We ran MACE-MPA-0 (machine-learned potential) on Li4CaHgSn2 [R-3m] and found that its lowest optical phonon at the zone centre (negative if imaginary) is 26.82 cm⁻¹.